Computed values

PET-OMat-S (machine-learned potential) gives monoclinic Ta₄V₂N₃ in C2/m, monoclinic a formation energy of -0.92 eV per atom. hybrid DFT (HSE06) gives rhombohedral In₂Ga₃As₄Sb in R3m, rhombohedral a formation energy of -0.35 eV per atom. mBEEF predicts that tetragonal HfCoGe₂ in P4/nmm, tetragonal has a formation energy of -0.52 eV per atom. DFT (r2SCAN) predicts that monoclinic Li₂ThBr₂I₄ in C2/m, monoclinic has a formation energy of -1.67 eV per atom. r2SCAN+D3(BJ) predicts that trigonal Bi₂STeCl₂ in P3m1, trigonal has a formation energy of -0.75 eV per atom. DFT-PBEsol gives monoclinic Ca₆SSe₅ in C2/m, monoclinic a formation energy of -2.08 eV per atom. DFT (r2SCAN) gives ZnGa2S2Te2 in P1 a formation energy of -0.65 eV per atom. DFT (r2SCAN) gives monoclinic Ga₂Al₂B₂Sb₃P₃ in C2, monoclinic a formation energy of -0.09 eV per atom.